formula  symmetry  functional  average distance between O and its 2 nearest neighbours [Å]  average distance between S and its 2 nearest neighbours [Å]
BeCdGeS2O2  C2  DFT (r2SCAN)  1.685  2.167
K4Pd2S3O3  Cm  hybrid DFT (HSE06)  2.157  2.367